According to r²SCAN on r²SCAN+rVV10 geometries, a polar o-phase (Pca21) Hf₀.₅Zr₀.₅O₂ (100) film with 6 layers of metal ions and vacuum on both sides (polar axis c, Hf and Zr in alternate planes, 1×2 cell, bare, doped with 1 Sr for Hf and 1 O vacancy per 51 Å² cell, dopants in the second cation layer at the face with the lower vacuum level before doping) (remark: the same calculation in r2SCAN+rVV10 missed its lab check; includes a lasting rearrangement of the host) has a segregation energy from the film's middle (negative if favorable) of -0.639 eV per Sr.
According to r²SCAN on r²SCAN+rVV10 geometries, a vacuum-separated ZrO₂ (101) slab containing 6 cation planes and constructed from the tetragonal structure (space group P42/nmc) (indexed using lattice constants 3.6 × 3.6 × 5.2 Å, uncoated, 1 V_O and 1 Zr-site Sr per lateral cell of 45 Å², dopants confined to the outermost cation plane) (remark: the same calculation in r2SCAN+rVV10 missed its lab check; the doped film is only metastable with the dopants in the middle) has a segregation energy from the film's middle (negative if favorable) of -1.883 eV per Sr.